DFT results

aqueous-phase conversion of [As(OH)₃] to [AsCl(OH)₂] with uptake of Cl⁻ and H⁺ and release of H₂O by LC-ωPBE-D3(BJ)/SMD//B3LYP-D4 with no outer waters and a literature proton hydration energy (remark: not checked against measurements, and ωB97M-V/SMD's mean absolute error on binding constants is 8.1 log units) => decadic logarithm of Keq at 25 °C 4.6
Hf₀.₅Zr₀.₅O₂ in the tetragonal P42/nmc structure with Y replacing 6.25% of the cations and F replacing 3.12% of the anions, 0 GPa, Hf₁₅Zr₁₅Y₂O₆₂F₂ quasirandom supercell, single configuration by DFT-PBEsol (remark: not checked against measurements) => calculated E_gap (counting any defect levels) 4.21 eV
adatom of Au on free-standing monolayer WS2 (2H) under 2% biaxial compression by r2SCAN+rVV10 => preferred charge state when the Fermi level lies at the middle of the band gap 0.00 e
Si4O5N2 on Si(001), Si dangling bond (backed by three Si, a centre of the Pb family) with added F near the interface, 0.9 Å into the Si from interface 1 by DFT-HSE06 (remark: one site in one model; the site was built around H, so may be tight; a lower structure may be missing; not checked against measurements) => E_bind of F (isolated-atom reference, positive = stable against loss of the atom), same charge 0 with and without the atom 5.12 eV, binding energy relative to an isolated F atom with the Fermi level at the Si valence band maximum (positive = bound) 5.12 eV, binding energy relative to an isolated F atom with the Fermi level at Si midgap (positive = bound) 5.12 eV, energy required to remove F as a free atom with EF at the bottom of the Si conduction band 5.07 eV
Ti₅Si₃(0001) slab with one C atom substituted at the Ti site 3.8 Å below its Si/Ti-terminated surface, relaxed C position: off-site by r2SCAN+rVV10 on rescaled rev-vdW-DF2 geometries (remark: the same calculation in rev-vdW-DF2 missed its lab check on pure metals; the slab may have a lower magnetic state) => substitution energy of C for Ti (C referenced to gas-phase CH₄ minus 2 H₂, Ti to solid Ti) 5.50 eV
beta-Si3N4 (P63/m), Cr on Si's site, net spin 2 μB at charge 0 and 3 μB at charge -1 by DFT-r2SCAN (remark: such energies were too low in their lab check) => Eem for electron capture at q = 0 (vertical, if radiative) 1.91 eV, E_opt (vertical), electron photoionization to the conduction band from charge -1 3.51 eV, vertical transition energy for radiative hole capture, initial charge state -1 1.48 eV, vertical valence-band-to-defect transition energy, initial charge 0 3.07 eV
gas-phase ion-pair formation e⁻ + ZrCl2(OtBu) → ZrCl(OtBu)⁺ + Cl⁻ + e⁻ by r2SCAN-D4//ωB97X-D3(BJ) (remark: not checked against measurements) => thermodynamic threshold energy at 0 K 8.03 eV
clean ruthenium (0001) surface, reaction [C2H2N3]H* + HfCp(NMe2)3 → [C2H2N3]Hf(C5H5)(NMe2)2* + HNMe2 (HfCp(NMe2)3 = (cyclopentadienyl)tris(dimethylamido)hafnium) at a full inhibitor layer of 1,2,4-triazole (bound by triazole → C2H3N3*; 3.8 per nm²), less one molecule per cell,, cell footprint 1.57 nm², gas pressure set to 10 Pa by transition-state theory on r2SCAN+rVV10 (remark: not checked against measurements; an unconfirmed saddle; the separated products may be too high; with estimated vibrations) => log10 of the net rate per site in s⁻¹ at 150 °C, ignoring competing reactions 4.1, log10 of the net rate per site in s⁻¹ at 250 °C, ignoring competing reactions 3.8, log10 of the net rate per site in s⁻¹ at 350 °C, ignoring competing reactions 2.9
m-HfO₂ (111) slab in vacuum (P21/c, 3 cation layers), with 4 adsorbed H₂O per face in a 49 Å² surface unit cell by r2SCAN+rVV10 (remark: not checked against measurements) => tensile surface stress along the 7.26 Å in-plane lattice vector (compression negative) 1.21 N/m, diagonal component of the surface stress tensor perpendicular to the 7.26 Å lattice vector (tension taken as positive) -0.59 N/m, surface shear stress magnitude along the 7.26 Å cell vector 0.36 N/m
CaTiO₃ (perovskite, 8 f.u. cell, 4 La in place of Ca, 4 Al in place of Ti), single SQS realization, relaxed to zero stress then held at constant strain, P1 symmetry, a ≤ b ≤ c in the pseudocubic frame, monodomain state at 0 K by r2SCAN+rVV10 with PBEsol's Born charges and ε∞ (remark: this method missed its lab check; the perovskite cell's tilts and polarity may come from its cation order; r2SCAN+rVV10 overestimates undoped CaTiO3's permittivity) => ⟨εs⟩ 44.2, a-axis static dielectric constant 45.6, static dielectric constant along b 39.6, static relative permittivity along the c axis 47.3
W (Im-3m), free-standing 0.6 nm diameter [110] nanowire, 8 atoms per repeat by RPBE on rescaled r2SCAN geometries => largest atomic moment, m_max 0.14 μB, min. on-site moment μ_min (negative if antiparallel to μ_max) 0.01 μB, Σμ_i over all atoms in the 8-atom cell 0.60 μB
dipolar dissociation (DD) channel e⁻ + HSO₂ → O⁻ + [S(O)H]⁺ + e⁻ (gas phase) by CCSD(T)//ωB97X-D3(BJ) (remark: not checked against measurements) => thermodynamic threshold energy at 0 K 12.25 eV
α-cristobalite SiO2(101) with 4.9 single silanols per nm², reaction O-InMe2* + NH3 → O-InMe(NH2)* + CH4 (co-reactant's ligand exchange; following O-H* + InMe3 → O-InMe2* + CH4; the grafted In is bonded to one O and one OH of the surface), 1.63 nm² cell by transition-state theory on HSE06-D3(BJ)//r2SCAN+rVV10 (remark: r2SCAN+rVV10 missed its lab check on barriers) => log₁₀ of the rate of crossing the barrier from the gas, per free site, in s⁻¹, at p = 1 Torr and T = 200 °C -1.3, log₁₀ of the rate of crossing the barrier from the gas, per free site, in s⁻¹, at p = 1 Torr and T = 300 °C -0.7, log₁₀ of the rate of crossing the barrier from the gas, per free site, in s⁻¹, at p = 1 Torr and T = 400 °C -0.2, lg(k/s⁻¹), adsorbed state → TS, at 100 °C -3.3, lg(k/s⁻¹), adsorbed state → TS, at 200 °C -0.1, lg(k/s⁻¹), adsorbed state → TS, at 300 °C 1.9
am-InGaZnO₄ with a surface OH concentration of 6.9 per nm², N atom (bonded to 2 C and Zr, and to Ga of the surface; N-C 1.47 Å, N-Zr 2.35 Å, N-surface Ga 2.16 Å) of intact adsorbed ZrCp(NMe2)3, adsorbed at an areal density of 0.86/nm² by r2SCAN ΔSCF on r2SCAN+rVV10 geometries (remark: not checked against measurements; one small patch, and a learned potential made the glass; the surface is metastable, as it has a lower form; at best metastable, as a reacted form is lower) => nitrogen 1s binding energy minus that of nitrogen bonded to 2 carbon atoms and one zirconium atom in gaseous ZrCp(NMe2)3 0.23 eV, initial-state part of the N 1s shift (relative to N bonded to 2 C and Zr in gaseous ZrCp(NMe2)3) 1.32 eV, final-state (screening) part of the N 1s shift (relative to N bonded to 2 C and Zr in gaseous ZrCp(NMe2)3) -1.09 eV
FSG (SiOF) with 7 at.% F (modeled as Si₃₆F₈O₆₈), reaction Si-F + H2O → Si-OH + HF of one molecule with one Si-F bond, attack at Si bearing 1 F and 3 O, leaving F attached to 1 Si, at one 1.59 Å bond selected for a low-energy TS by r2SCAN on r2SCAN+rVV10 geometries (remark: not checked against measurements; the glass is a bond-switching model) => energy of the pre-reaction complex relative to the gas-phase molecule and the bare glass -0.25 eV
S diffusion along the fcc Cu Σ3[1-10](111) STGB by DFT-PBEsol (remark: the same calculation in r2SCAN missed its lab check) => diffusion barrier of the S_CuV_Cu pair along [1-10] 0.75 eV, diffusion barrier of the S_CuV_Cu pair along [11-2] 0.75 eV, Em of the S interstitial/interstitialcy along [1-10] 0.43 eV, Em of the S interstitial/interstitialcy along [11-2] 0.43 eV